Calculated properties

SCAN+rVV10 predicts that AgAuInBSe4 (space group I-4) (remark: doubtful: the cell and its end members may not have kept one structure) has a formation energy referenced to the I-4 phases of Ag2InBSe4 and Au2InBSe4 of -3.243 meV atom⁻¹.